According to r2SCAN, glassy Co–Sc–Ge (74 at.% Co, 13 at.% Sc and 13 at.% Ge) (remark: a learned potential made the glass; this method failed its lab check) has a lattice thermal conductivity κL at 300 K of 0.83 W m-1 K-1.
According to r2SCAN, glassy Co–Fe–Hf–B (47 at.% Co, 13 at.% Fe, 13 at.% Hf and 27 at.% B) (remark: a learned potential made the glass; this method failed its lab check) has a lattice thermal conductivity κL at 300 K of 0.61 W m-1 K-1.
According to r2SCAN, glassy Co–Hf (85 at.% Co and 15 at.% Hf) (remark: a learned potential made the glass; this method failed its lab check) has a lattice thermal conductivity κL at 300 K of 0.69 W m-1 K-1.
At the r2SCAN level, amorphous Fe65B25Ta10 (remark: a learned potential made the glass; this method failed its lab check) shows a lattice thermal conductivity κL at 300 K of 0.69 W m-1 K-1.
At the r2SCAN level, amorphous Fe57Ni27Ta16 (remark: a learned potential made the glass; some cells are partly ordered; this method failed its lab check) shows a lattice thermal conductivity κL at 300 K of 0.68 W m-1 K-1.
At the r2SCAN level, glassy iron-cobalt-boron (40 at.% Fe, 30 at.% Co and 30 at.% B) (remark: a learned potential made the glass; this method failed its lab check) shows a lattice thermal conductivity κL at 300 K of 0.91 W m-1 K-1.
According to r2SCAN, glassy Co–Ni–B (63 at.% Co, 21 at.% Ni and 16 at.% B) (remark: a learned potential made the glass; this method failed its lab check) has a lattice thermal conductivity κL at 300 K of 0.98 W m-1 K-1.
According to r2SCAN, glassy Co–Zr–Fe (74 at.% Co, 14 at.% Zr and 12 at.% Fe) (remark: a learned potential made the glass; some cells are partly ordered; this method failed its lab check) has a lattice thermal conductivity κL at 300 K of 0.85 W m-1 K-1.
According to r2SCAN, amorphous Fe76P15B9 (remark: a learned potential made the glass; this method failed its lab check) has a lattice thermal conductivity κL at 300 K of 0.88 W m-1 K-1.
At the r2SCAN level, glassy Fe–B (67 at.% Fe and 33 at.% B) (remark: a learned potential made the glass; this method failed its lab check) shows a lattice thermal conductivity κL at 300 K of 0.86 W m-1 K-1.
According to r2SCAN, glassy Ni–W–Si (76 at.% Ni, 12 at.% W and 12 at.% Si) (remark: a learned potential made the glass; some cells are partly ordered; this method failed its lab check) has a lattice thermal conductivity κL at 300 K of 0.82 W m-1 K-1.
According to r2SCAN, glassy Fe–Ni–Zr (69 at.% Fe, 21 at.% Ni and 10 at.% Zr) (remark: a learned potential made the glass; this method failed its lab check) has a lattice thermal conductivity κL at 300 K of 0.86 W m-1 K-1.
According to r2SCAN, glassy Fe–Si–B (61 at.% Fe, 15 at.% Si and 24 at.% B) (remark: a learned potential made the glass; this method failed its lab check) has a lattice thermal conductivity κL at 300 K of 0.83 W m-1 K-1.
According to r2SCAN, glassy Fe–Hf–B (67 at.% Fe, 8 at.% Hf and 25 at.% B) (remark: a learned potential made the glass; this method failed its lab check) has a lattice thermal conductivity κL at 300 K of 0.71 W m-1 K-1.
At the r2SCAN level, glassy Fe–Cr–Zr–P (53 at.% Fe, 18 at.% Cr, 9 at.% Zr and 20 at.% P) (remark: a learned potential made the glass; this method failed its lab check) shows a lattice thermal conductivity κL at 300 K of 0.73 W m-1 K-1.
According to r2SCAN, Mo–Fe–N glass (76 at.% Mo, 15 at.% Fe and 9 at.% N) (remark: a learned potential made the glass; some cells are partly ordered; this method failed its lab check) has a lattice thermal conductivity κL at 300 K of 0.74 W m-1 K-1.
At the r2SCAN level, glassy Fe–Co–B (72 at.% Fe, 8 at.% Co and 20 at.% B) (remark: a learned potential made the glass; this method failed its lab check) shows a lattice thermal conductivity κL at 300 K of 0.95 W m-1 K-1.
According to r2SCAN, glassy Fe–Si–B (62 at.% Fe, 12 at.% Si and 26 at.% B) (remark: a learned potential made the glass; this method failed its lab check) has a lattice thermal conductivity κL at 300 K of 0.84 W m-1 K-1.
At the r2SCAN level, glassy Co–Al–Si–B (60 at.% Co, 19 at.% Al, 7 at.% Si and 14 at.% B) (remark: a learned potential made the glass; this method failed its lab check) shows a lattice thermal conductivity κL at 300 K of 0.84 W m-1 K-1.
At the r2SCAN level, glassy Co–Nb–Si (69 at.% Co, 17 at.% Nb and 14 at.% Si) (remark: a learned potential made the glass; this method failed its lab check) shows a lattice thermal conductivity κL at 300 K of 0.84 W m-1 K-1.
At the r2SCAN level, amorphous Fe65Nb20Si15 (remark: a learned potential made the glass; some cells are partly ordered; this method failed its lab check) shows a lattice thermal conductivity κL at 300 K of 0.75 W m-1 K-1.
According to r2SCAN, glassy Co–Zr–Sc–B (55 at.% Co, 18 at.% Zr, 5 at.% Sc and 22 at.% B) (remark: a learned potential made the glass; this method failed its lab check) has a lattice thermal conductivity κL at 300 K of 0.69 W m-1 K-1.
According to r2SCAN, glassy nickel-palladium (80 at.% Ni and 20 at.% Pd) (remark: a learned potential made the glass; this method failed its lab check) has a lattice thermal conductivity κL at 300 K of 0.85 W m-1 K-1.
At the r2SCAN level, amorphous Fe76B12Hf12 (remark: a learned potential made the glass; this method failed its lab check) shows a lattice thermal conductivity κL at 300 K of 0.69 W m-1 K-1.